{"formula": "Cu2 Hg1 S3 Se1 Si1(010)", "sg": "Cm", "case": "7.8 Å thick", "xc": "r2SCAN", "ionization energy [eV]": 5.86}
{"formula": "Ca1 Cu1 Sc1 Se3(010)", "sg": "P2_1/m", "case": "7.7 Å thick", "xc": "optB88-vdW", "ionization energy [eV]": 5.09}